Calculated properties

compound  space group  case  method  remark  result
InGaZnO4  P2/m  P substitutional on O, with its cations ordered, on the O site with 3 In + 1 Zn neighbours at a mean 2.12 Å, net spin 0 μB at charge +7 and 1 μB at charge +6, in a metastable form at charge +6  HISS  it has rearranged away from the named sites; one charge is never the lowest (negative U); an unsure charge correction; such barriers missed their lab check, and real ones can be far lower  classical capture barrier from the configuration-coordinate curves (hole capture at charge +6) 0.19 eV
elementary step CCHCCHC* + * → CCHC* + CHC* on Co(0001)  -  -  rev-vdW-DF2  this method missed its lab check; the barrier may be too low, as DFT didn't follow the whole path  activation barrier from the adsorbed reactant 1.21 eV
clean Ru(0001) surface  -  reaction Ru(EtCp)2 → C14H17Ru* + H* (by C-H scission; Ru(EtCp)2 = bis(ethylcyclopentadienyl)ruthenium) at a full inhibitor layer of aniline (bound by aniline → C6H6N* + ½ H2; 1.9 per nm²), 1.57 nm² cell, gas at 10 Pa  transition-state theory on rev-vdW-DF2//r²SCAN+rVV10  not checked against measurements; assumes that the H is carried off; with estimated vibrations  log10 of the net rate per site in s⁻¹, ignoring competing reactions (150 °C) 4.2; log10 of the net rate per site in s⁻¹, ignoring competing reactions (250 °C) 4.1; log10 of the net rate per site in s⁻¹, ignoring competing reactions (350 °C) 3.9
nitrogen vacancy near the interface of silicon (001) with Si4O5N2  -  3.4 Å into the amorphous Si4O5N2 from interface 1, at a site bonded to 3 Si, Fermi level at the VBM of Si, against N2 molecules  HSE06  one site in one model; the defect moves or rebonds away from this site; includes a wider rearrangement of the stack; not checked against measurements  formation energy (charge +1) 2.44 eV
interstitial H near the interface of orthorhombic Hf0.5Zr0.5O2(100) on amorphous SiO2  -  1.4 Å into the amorphous SiO2 from interface 2, bonded to 1 O at charge +1, bonded to 1 Hf + 1 Zr at charge -1  r2SCAN  one site in one model; its depth differs with its charge; the same calculation in HSE06 missed its lab check  transition level above valence band of orthorhombic Hf0.5Zr0.5O2 (+1/-1) 3.82 eV
gaseous InMe2(NH3)⁻  -  singlet, in loosely held pieces, anion of: amminedimethylindium  ωB97X-D3(BJ)  -  shortest In-C distance 2.292 Å; In-N distance 4.866 Å
a Ge vacancy near the interface of pseudomorphic Si0.75Ge0.25 on Si(001)  -  0.7 Å into the Si0.75Ge0.25 from interface 1, at a site bonded to 4 Si  r2SCAN  one site in one model; shallow levels aren't counted; the defect moves or rebonds away from this site  stable charge with the Fermi level at the VBM of Si0.75Ge0.25 -1 e; stable charge with the Fermi level at the CBM of Si0.75Ge0.25 -2 e
t-HfO2 (101) slab in vacuum (P42/nmc, 2 cation layers)  -  indexed on a 3.6 × 3.6 × 5.2 Å cell, with 4 × (O replaced by 2 F) on each face per 45 Å² cell  r²SCAN+rVV10  not checked against measurements; the film left that phase as it relaxed, and what it became depends on the search; the phase may yet survive in DFT  mean bond length in cation layer 1 (counted from the surface, mean of both faces) 2.073 Å
W  Im-3m  Cr solute substituting for W at the edge dislocation with Burgers vector 1/2⟨111⟩, Burgers vector 1/2⟨111⟩, line along ⟨112⟩, glide plane (110), one defect per 7.7 Å of line  RPBE on PBEsol geometries  the same calculation in r2SCAN missed its lab check  binding energy to the dislocation (positive if they attract) 0.85 eV
amorphous multicomponent oxide with In, Ga and Zn cations in a mole ratio of 1:1:2  -  O atom (bonded to 2 In and 1 Ga at 1.84 to 2.22 Å), defect-free, quenched sample 4  HSE06 on r²SCAN geometries  such values missed their lab check; a learned potential made the glass  quadrupole coupling C_Q of ¹⁷O 4.36 MHz
reaction of water with Ge(OH)3-OSiH3 (SiGe oxide cluster model) that breaks the Ge–O bond in aqueous solution  -  3 further explicit waters, in pure water, associative path  DLPNO-CCSD(T)/CBS//B3LYP-D4 plus ωB97M-V/SMD solvation  this method missed its lab check; the change with temperature is unreliable  log10 of the Eyring rate per bond in s⁻¹ (80 °C, in pure water) 0.5; log10 of the Eyring rate per bond in s⁻¹ (160 °C, in pure water) 0.9
reaction MoH2(Cp)* → MoH2* + (Cp)* on Mo(110)  -  -  harmonic transition-state theory on optB88-vdW//rev-vdW-DF2  the same calculation in rev-vdW-DF2 missed its lab check on barriers  log10 of the forward rate constant in s⁻¹ (200 °C) 8.5; log10 of the forward rate constant in s⁻¹ (300 °C) 9.3; log10 of the forward rate constant in s⁻¹ (400 °C) 9.8; log10 of the backward rate constant in s⁻¹ (300 °C, per site at unit coverages) 9.8
ZrAl3  I4/mmm  (001) surface, outer planes as cut: Al/Zr/Al2/Zr at depths of 0.0/0.1/2.2/4.2 Å, axes: 4.0 × 4.0 × 17.3 Å  optB88-vdW//rev-vdW-DF2  not checked against measurements  surface energy (at mid-range chemical potentials) 1.8 J/m2
aqueous conversion of [Ni(C2O4)2(H2O)2]²⁻ (octahedral, triplet, ligand bound by 4 carboxyl O) to [Ni(C2O4)2(H2O)]²⁻ (square pyramidal, triplet, ligand bound by 4 carboxyl O)  -  balanced by liquid water; ligand, in any protonation state: oxalate  r²SCAN-D4/SMD//B3LYP-D4 with no outer waters  not checked against measurements  standard Gibbs energy change at 25 °C 19.8 kJ/mol
the gas-phase reaction SnCl2(SMe2) → SnCl2 + Me2S  -  -  a collision-limit estimate on r²SCAN-D4//PBE0-D3(BJ)  not checked against measurements  log10 of an upper bound on the high-pressure rate constant in s⁻¹ (200 °C) 8.2; log10 of an upper bound on the high-pressure rate constant in s⁻¹ (300 °C) 9.9; log10 of an upper bound on the high-pressure rate constant in s⁻¹ (400 °C) 11.1
DEA reaction of an isolated Au(C2H4) molecule yielding Au⁻ and neutral C2H4  -  -  CCSD(T)//ωB97X-D3(BJ)  not checked against measurements  thermochemical threshold energy at 0 K -1.77 eV
atomic I on the mixed Ni/Si-terminated NiSi(111) surface  -  -  detailed balance with unit sticking on RPBE//rev-vdW-DF2  the same calculation in rev-vdW-DF2 missed its lab check on binding energies  log10 of the desorption rate constant in s⁻¹ (200 °C) -10.4; log10 of the desorption rate constant in s⁻¹ (300 °C) -6.2; log10 of the desorption rate constant in s⁻¹ (400 °C) -3.2
isolated TiO2(001) slab of 2 cation planes built from the α-PbO2-like Pbcn phase  -  indexed on a 4.5 × 5.5 × 4.9 Å cell, bare  r²SCAN+rVV10  not checked against measurements; the film left that phase as it relaxed, and what it became depends on the search  excess stress per face along the cell's 4.54 Å edge (positive if tensile) -0.24 N/m; excess stress per face perpendicular to the cell's 4.54 Å edge (positive if tensile) 0.42 N/m; magnitude of the shear excess stress per face along the cell's 4.54 Å edge 0.00 N/m
proton dissociation step [Ru(C6H5N3)(H2O)5]^2+ <=> [Ru(C6H4N3)(H2O)5]^+ + H^+ in water  -  ligand, in any protonation state: benzotriazole  ωB97M-V/SMD//B3LYP-D4 with 12 explicit outer waters  this method missed its lab check; the method's mean absolute error on like measurements is 1.6 log units  pKa at 25 °C 4.5; standard Gibbs energy of reaction at 25 °C 25.7 kJ/mol
gaseous SiMe2(OtBu)  -  name: (tert-butoxo)dimethylsilicon  PBE0-D3(BJ)//ωB97X-D3(BJ)  not checked against measurements  vertical ionization energy 7.02 eV; adiabatic ionization energy 5.79 eV; vertical electron affinity 0.23 eV; adiabatic electron affinity 0.84 eV; anion vertical detachment energy 1.41 eV
ordered In0.125Al0.875N  Cm  La substitutional on In, an ordered alloy  HSE06  -  highest stable charge 1 e; lowest stable charge 0.00 e
transition state 3 in the aqueous-phase In–P scission of the InP model cluster InCl2(H2O)-PH2 by HCl  -  3 further explicit waters, etchant at 1 mol/L, its parts already together, a path on which the metal first binds the new group; at this point: In-P breaks  B3LYP-D4/C-PCM  -  In-P distance (bond to the leaving group) 3.851 Å; magnitude of the imaginary frequency 43 cm-1
SiO2 (amorphous, 4.1 surface OH per nm²)  -  C atom (in a molecule with no bond to the surface; bonded to O and Co; one of 6 alike) of intact adsorbed dicobalt hexacarbonyl tert-butylacetylene, coverage 0.69 per nm²  r²SCAN+rVV10  one small patch, and a learned potential made the glass; the surface is metastable, as it has a lower form  bond length C-O 1.14 Å; bond length C-Co 1.78 Å; height above the adsorbate-free surface's top heavy atom 3.2 Å
wurtzite ZnO(0001) with a bridging hydroxyl coverage of 5.6 OH/nm²  -  reaction O-H* + O-GaEt2* → (O)2GaEt* + C2H6 (later ligand exchange; following O-H* + GaEt3 → O-GaEt2* + C2H6; the grafted Ga is bonded to one O and one OH of the surface), 1.08 nm² cell  RPBE//r²SCAN+rVV10  not checked against measurements; the polar slab has an unscreened field  reaction energy (to the separated products, at the best site found) -0.34 eV